Simulation summary

GGA-PBEsol gives Ca2WSeO8 [I-4] a birefringence (n_e − n_o) of -0.015. GGA-PBEsol gives Sc2VPO8 [I-4m2] a birefringence (n_e − n_o) of 0.211. GGA-PBEsol gives MgGa2GeN4 [I-42m] (remark: doubtful: two programs disagree under PBEsol) a birefringence (n_e − n_o) of 0.036. r²SCAN gives RbNaTeI6 [P312] (remark: doubtful: two programs disagree under PBEsol) a birefringence (n_e − n_o) of -0.129.